Calculated properties

Formula; Space group; Functional; Resistivity times mean free path, ρλ (mean over directions) [10⁻¹⁶ Ω m²]; Resistivity times mean free path, ρλ (in the basal plane) [10⁻¹⁶ Ω m²]; Resistivity times mean free path, ρλ (along c) [10⁻¹⁶ Ω m²]
AgFe; No. 123; PW91; 7.565; 7.152; 8.552
CoCu; No. 123; GGA-PBEsol; 6.601; 6.127; 7.809